DFT results

1. AlN(10-10) surface with each top-layer Al capped by one NH2 and each top-layer N by one H, band of the antisymmetric Al-N stretch of NH bonded to three Al (mixed with the skeletal bend at NH bonded to three Al; one mode per cell) at the reacting site after the step N-H* + HfCl4 → N-HfCl3* + HCl, lateral cell size 0.9 nm²: r2SCAN+rVV10 (remark: not checked against measurements; noisy force constants; the product may have lower forms; less sure, as it couples to atoms that were held) infrared intensity (per cell, field normal to the surface) 0.1 km/mol
2. Rh (Fm-3m), Br migration by the interstitial mechanism, under 1 bar each of HBr and H2, as if the solution stayed dilute and no compound formed: r2SCAN+rVV10 + harmonic transition-state theory on rescaled r2SCAN geometries and vibrations (remark: not checked against measurements; the small cell strains the interstitial, raising its energy; the small cell strains the saddle, raising its energy) log10 of the permeability in atoms/(m s) (100 °C) -103.8, log10 of the permeability in atoms/(m s) (400 °C) -49.8, log10 of the permeability in atoms/(m s) (800 °C) -24.7